Formula, Symmetry, Theory, Mean distance from Co to its 4 nearest neighbours [Å]
orthorhombic Nb2CoNi3Si4, C222, DFT-PBEsol, 2.215
orthorhombic Ca2Pd2CoNiP4, C222, DFT-r2SCAN, 2.365